| formula | case | functional | remark | NN distance around Pb [Å] |
|---|---|---|---|---|
| lead interstitial in hydrogenated silicon nitride glass (SiN:H), 20 at.% hydrogen | charge state +4, averaged over the lowest-energy site in each cell | DFT (r2SCAN) | this method missed its lab check; the glass is a bond-switching model; the guest binds to a flaw of the glass in some cells | 2.40 |